Simulation summary

Calculations on the reaction O-H* + O-Y(OH)2* → (O)2Y(OH)* + H2O (condensation; following O-H* + YCp3 → O-Y(C5H5)2* + CpH and then O-Y(C5H5)2* + H2O → O-Y(C5H5)(OH)* + CpH and then O-Y(C5H5)(OH)* + H2O → O-Y(OH)2* + CpH; the grafted Y is bonded to two O and one OH of the surface) on a-SiO₂ at a surface coverage of 4.1 OH/nm² (slab area 1.45 nm² per cell) with transition-state theory on HSE06-D3(BJ)//r²SCAN+rVV10 (remark: not checked against measurements; a surface group had already gained or lost an atom, unlike in the equation; may be largely strain; one patch of a glass that a learned potential made; the products lie above the transition state; the starting fragment isn't quite the equation's; this method's largest rise lies between other states) yield a log10 of the rate constant of crossing the barrier in s⁻¹ (from the start of the path, 100 °C) of 10.9, a log10 of the rate constant of crossing the barrier in s⁻¹ (from the start of the path, 200 °C) of 11.1, a log10 of the rate constant of crossing the barrier in s⁻¹ (from the start of the path, 300 °C) of 11.2 and a log10 of the rate constant of crossing the barrier in s⁻¹ (from the start of the path, 400 °C) of 11.3. With transition-state theory on HSE06-D3(BJ)//r²SCAN+rVV10, we obtain for the reaction N-H* + N-InMe2* → (N)2InMe* + CH4 (later ligand exchange; following N-H* + InMe3 → N-InMe2* + CH4; the grafted In is bonded to one N and two NH2 of the surface) on β-Si₃N₄(0001) with respective NH₂ and NH surface densities of 6.0 and 6.0 nm⁻² (slab area 1.50 nm² per cell) (remark: r2SCAN+rVV10 missed its lab check on barriers) a log10 of the rate constant of crossing the barrier in s⁻¹ (100 °C) of -3.8, a log10 of the rate constant of crossing the barrier in s⁻¹ (200 °C) of -0.3, a log10 of the rate constant of crossing the barrier in s⁻¹ (300 °C) of 2.0 and a log10 of the rate constant of crossing the barrier in s⁻¹ (400 °C) of 3.6. With transition-state theory on rev-vdW-DF2//r²SCAN+rVV10, we obtain for the reaction O-H* + CoCp(CO)2 → O-Co(CO)2* + CpH (first ligand exchange) on hydroxylated α-Al2O3(0001), with 15.3 bridging OH per nm² (1.37 nm² cell) (remark: r2SCAN+rVV10 missed its lab check on barriers) a log10 of the rate constant of crossing the barrier in s⁻¹ (from the adsorbed state, 100 °C) of -19.4, a log10 of the rate constant of crossing the barrier in s⁻¹ (from the adsorbed state, 200 °C) of -12.6, a log10 of the rate constant of crossing the barrier in s⁻¹ (from the adsorbed state, 300 °C) of -8.2 and a log10 of the rate constant of crossing the barrier in s⁻¹ (from the adsorbed state, 400 °C) of -5.1. Calculations on the reaction N-H* + Ti(NMe2)4 → N-Ti(NMe2)3* + HNMe2 (first ligand exchange) on Si(100)-2×1 saturated with coadsorbed NH₂ and H (one pair per dimer, all NH₂ on one side of the row) (slab area 1.18 nm² per cell) with transition-state theory on rev-vdW-DF2//r²SCAN+rVV10 (remark: r2SCAN+rVV10 missed its lab check on barriers) yield a log10 of the rate constant of crossing the barrier in s⁻¹ (from the adsorbed state, 100 °C) of 6.3, a log10 of the rate constant of crossing the barrier in s⁻¹ (from the adsorbed state, 200 °C) of 7.7, a log10 of the rate constant of crossing the barrier in s⁻¹ (from the adsorbed state, 300 °C) of 8.6 and a log10 of the rate constant of crossing the barrier in s⁻¹ (from the adsorbed state, 400 °C) of 9.3.